According to DD-PBE0, an interstitial O$_2$ molecule in a-GaZnO with Ga:Zn = 1:1 (at a site beside a void where it rests at charge 0 as a triplet O2 molecule, with O bonded to no metal, and O bonded to no metal, Fermi level at the conduction band minimum, against O2 gas) (remark: a learned potential made the glass; not checked against measurements, and a related check on crystals missed; without dispersion; one site in one model) has a defect formation energy E^f[X^q] for q = 0 of 0.77 eV, a defect formation energy E^f[X^q] for q = -1 of -0.77 eV and a defect formation energy E^f[X^q] for q = -2 of -2.24 eV. According to r2SCAN, Zr on the Ga site in beta-Ga$_2$O$_3$ (space group #12) (in its lowest form at each charge) (remark: not checked against measurements) has an algebraically smallest eigenvalue of P$_{ij}$, the elastic dipole tensor, in the +1 charge state with E$_F$ at the valence-band edge (positive if the crystal expands) of 8.2 eV, an intermediate principal value of the elastic dipole tensor (positive = expansive) for charge state +1, Fermi level at the VBM of 9.3 eV and a maximum eigenvalue of the elastic dipole tensor P$_{ij}$ for q = +1 and E$_F$ = E$_{VBM}$ (positive = expansive) of 11.1 eV. According to r2SCAN, a Si vacancy near the interface of SiO2 on Si(001) under 1.5% biaxial tension (2.1 Å into the Si from interface 1, at a site bonded to 4 Si) (remark: one site in one model; one charge is only metastable; the defect moves or rebonds away from this site; includes a wider rearrangement of the stack; a lower state of another sort isn't counted; the same calculation in HSE06 missed its lab check) has an E$_t$ − E$_v$ (0/-1), Si of 0.77 eV and an E$_t$ − E$_v$ (-1/-2), Si of 0.81 eV. At the ωB97M-V//ωB97X-D3(BJ) level, the gas-phase dissociative electron attachment e⁻ + AlMe3(OH2) → AlMe3⁻ + H2O (remark: not checked against measurements) shows a 0 K thermochemical limit for the reaction of 0.85 eV. At the a collision-limit estimate on ωB97M-V//PBE0-D3(BJ) level, the gas-phase reaction MoO2Cl2(SMe2) → MoO2Cl2 + Me2S (remark: not checked against measurements) shows a log10 of an upper bound on the high-pressure rate constant in s⁻¹ at 200 °C of 12.5. According to B2GP-PLYP-D3(BJ)//ωB97X-D3(BJ), dissociative electron attachment to gas-phase SnOBr yielding SnO⁻ + Br (remark: not checked against measurements) has a 0 K thermochemical limit for the reaction of 0.57 eV. According to rev-vdW-DF2//r2SCAN+rVV10, the reaction O-H* + Hf(NEtMe)4 → O-Hf(NEtMe)3* + HNEtMe (Hf(NEtMe)4 = tetrakis(ethylmethylamido)hafnium) at a full inhibitor layer of acetylacetone (enol) (bound by Hacac + OH* → C5H7O2* + H2O; 3.3 per nm²) on amorphous HfO$_2$ with 6.7×10¹⁴ OH/cm² (1.19 nm² cell) (remark: not checked against measurements; a surface atom is drawn up, over an unknown barrier; an unconfirmed saddle; one patch of a glass that a learned potential made) has a transition-state energy relative to the separated reactants of 1.39 eV and a transition-state energy difference between the inhibited and uninhibited surfaces (inhibited − uninhibited, each at its best site) of 3.15 eV. According to r2SCAN, a Ga atom (bonded to 4 O; 3.35 Å from the defect) at interstitial H (charge -1; as H on metal; nearest metals Zn at 1.6 Å, Zn at 1.8 Å, Ga at 2.6 Å, Zn at 2.7 Å and In at 3.2 Å) in amorphous InGaZnO4 (remark: not checked against measurements; a learned potential made the glass; usually not the lowest form at this charge; without the cell's charged background, about 0.2 eV higher per unit of positive charge; with the core hole its sign may differ) has an initial-state Ga 1s core-level binding energy shift relative to the Ga average in the defect-free film of 0.03 eV and a Ga 1s BE shift (initial state only, same atom, defective minus pristine) of 0.01 eV. According to LDA, wurtzite Al0.67Sc0.33N with Ga on 16.7% of the cation sites ((0001) film at -2% biaxial strain, one quasi-random Al24Sc16Ga8N48 cell) (remark: the same calculation in r2SCAN+rVV10 missed its lab check) has a thickness-extensional coupling factor squared, k_t² of 10.3 %. According to r2SCAN-D4/SMD//B3LYP-D4, the aqueous cleavage of the Si-H bond of Si(SiH3)3-H (a cluster model of silicon) by OH⁻ with N(CH3)4⁺ (3 further explicit waters, etchant at 1 mol/L, its parts already together, associative path) (remark: this method missed its lab check) has a maximum Gibbs energy rise from the reactants or any minimum to a later transition state at 25 °C of 69.2 kJ/mol and a log10(k$_{Eyring}$/s⁻¹) per bond at 25 °C with 1 mol/L pre-associated etchant of 0.7. According to HSE06, oxygen vacancy (V_O) close to the interface between amorphous Hf$_{0.5}$Zr$_{0.5}$O$_2$ and amorphous SiO$_2$ (2.7 Å into the amorphous Hf0.5Zr0.5O2 from interface 1, at a site bonded to 2 Hf + 1 Zr) (remark: one site in one model; a metastable level; the glass itself may hold the carrier; includes a wider rearrangement of the stack; not converged with the cell's size; a lower structure may be missing; this method missed its lab check; includes rebonding) has a vertical charge transition level above the VBM of amorphous Hf$_{0.5}$Zr$_{0.5}$O$_2$ (charge +1 → +2) of 2.97 eV, a Franck-Condon relaxation energy in charge state +2 after the vertical transition from +1 of 1.76 eV and an offset ΔQ of the potential energy minima in the configuration coordinate diagram, +2/+1 of 7.1 amu^½ Å. At the r2SCAN on r2SCAN+rVV10 geometries level, a C atom (in CH3AlCl; bonded to 3 H and Al) of reacted AlMeCl2 (split into CH3AlCl (on Ru) and Cl (on Ru)) on bare Ru(0001) surface (coverage 0.99 per nm²) (remark: other products may be lower) shows a Bader effective charge of carbon in the ground state of -0.73 e, a q$_{Bader}$(C) with the core hole (hole charge included) of -1.36 e and a screening electrons gained by the adsorbate with the core hole (Bader count, which overstates charge transfer) of 0.62. According to transition-state theory on r2SCAN+rVV10, the reaction C4H4N* + H2 → pyrrole + H* at a full inhibitor layer of pyrrole (bound by pyrrole → C4H4N* + ½ H2; 4.0 per nm²) on bare Cu(111) (1.48 nm² cell, gas at 10 Pa) (remark: this method missed its lab check on layers' densities and losses; the loss may only thin the layer) has a log10 of the net rate per site in s⁻¹ at 150 °C, for this reaction in the absence of competing ones of -6.1, a log10 of the net rate per site in s⁻¹ at 250 °C, for this reaction in the absence of competing ones of -4.4, a log10 of the net rate per site in s⁻¹ at 350 °C, for this reaction in the absence of competing ones of -3.3 and a log10 of the net rate per site in s⁻¹ at 450 °C, for this reaction in the absence of competing ones of -2.5. According to HSE06, the vacancy-vacancy pair ($\mathrm{V_{O}}$–$\mathrm{V_{O}}$) in ordered Hf$_{0.5}$Zr$_{0.5}$O$_2$ (space group #7) (an ordered alloy, in its lowest form at each charge) (remark: not checked against measurements) has a formation energy relative to the unstrained crystal at -1.5% hydrostatic volume strain, defect charge 0 of -86 meV, a formation energy relative to the unstrained crystal at +1.5% hydrostatic volume strain, defect charge 0 of 71 meV, a strain-induced shift in formation energy under -2% in-plane biaxial strain on (001), charge state q = 0 of -94 meV, a strain-induced shift in formation energy under +2% in-plane biaxial strain on (001), charge state q = 0 of 2 meV, a ΔE^f (q = 0, σ ∥ [100], ε = -1%) of -17 meV and a ΔE^f (q = 0, σ ∥ [100], ε = +1%) of 10 meV. According to PBEsol ΔSCF on HSE06 geometries, a Ga atom (bonded to 4 O at 1.82 to 1.92 Å; 7.0 Å into the amorphous InGaZn4O7 from the interface) in a stack of amorphous HfO$_2$ on an amorphous InGaZn$_4$O$_7$ substrate (remark: atoms' shifts narrowly missed their lab check; one small model of the interface) has a core-level shift (CLS) of Ga 2p from its mean binding energy at interior sites of the amorphous InGaZn$_4$O$_7$ of -0.05 eV, a Ga 2p binding-energy shift in the initial-state approximation, referenced to the mean line inside the amorphous InGaZn$_4$O$_7$ layer of -0.02 eV and a core-hole screening contribution to the Ga 2p shift with respect to the average line in the interior of the amorphous InGaZn$_4$O$_7$ of -0.03 eV. According to rev-vdW-DF2, single Cu adatom on a free-standing pristine 1H-TaS$_2$ monolayer (remark: the same calculation in r2SCAN+rVV10 missed its lab check) has an adsorption energy at the most stable site, relative to the isolated atom (positive = bound) of 3.06 eV, an energy of the transition state for crossing the sheet, with the free atom as zero of 0.08 eV, an energy at the most stable site relative to bulk Cu of 0.54 eV and a relative energy of the pass-through transition state (zero: Cu atom in its bulk) of 3.68 eV.